Calculated properties

| formula | functional | hole ionization threshold [eV] |
|---|---|---|
| 3C-GaN voltage-blocking layer 10 µm thick with a dopant concentration of 7·10¹⁵ cm⁻³ | Golden-rule ionisation rates on PBE orbitals with energies corrected to HSE06 | 4.15 |
| 20 µm of 2H-SiC, doped to 2e15 cm⁻³ | Golden-rule ionisation rates on PBE orbitals with energies corrected to HSE06 | 4.75 |